Task: estimate the PET-OMat-S (machine-learned potential) result for Sn2Ge6Se6TeS (Imm2) (remark: doubtful: the cell and its end members may not have kept one structure).
Answer: mixing enthalpy with respect to Amm2 SnGe$_3$Se$_3$Te and Amm2 SnGe$_3$Se$_3$S 4.888 meV/atom